Calculated properties

rock-salt lutetium monobismuthide [Fm-3m] was studied in r2SCAN+rVV10, where its net spin moment equals 0.00 μ_B/atom. Sm2Te3 [Pnma] was studied in r2SCAN (remark: 4f moments left out), where its net spin moment equals 0.00 μ_B/atom. Within r2SCAN, GePdSc [P-62m] is found to have a net spin moment of 0.00 μ_B/atom. C3GaTi4 MAX phase was studied in r2SCAN, where its net spin moment equals 0.00 μ_B/atom. Within PBEsol, CHf6N2 [P-31m] is found to have a net spin moment of 0.00 μ_B/atom. Within r2SCAN+rVV10, Ag3BiSe4 [P2/c] is found to have a net spin moment of 0.00 μ_B/atom. Within r2SCAN, Be35PdSe36 [Cm] is found to have a net spin moment of 0.00 μ_B/atom. Within r2SCAN+U, Pt2CrTaO8 [Immm] is found to have a net spin moment of 0.00 μ_B/atom. InMg3 [P63/mmc] was studied in r2SCAN+rVV10, where its net spin moment equals 0.00 μ_B/atom. Sb5Sc6Se [C2/m] was studied in r2SCAN, where its net spin moment equals 0.00 μ_B/atom. Within r2SCAN, InPdPr [P-62m] (remark: 4f moments left out) is found to have a net spin moment of 0.00 μ_B/atom. tetragonal lanthanum oxide chloride was studied in HSE06, where its net spin moment equals 0.00 μ_B/atom.